DFT results

Formula & Case & Functional & Remark & ¹⁷O quadrupolar coupling constant C_Q [MHz] \\
\hline
amorphous InGaZnO_x (In/Ga/Zn molar ratio 1/4/1) & O atom (bonded to 3 Ga at 1.84 to 1.96 Å), quenched structure 5, no defects & r²SCAN with semicore states & such values missed their lab check; a learned potential made the glass & 4.81 \\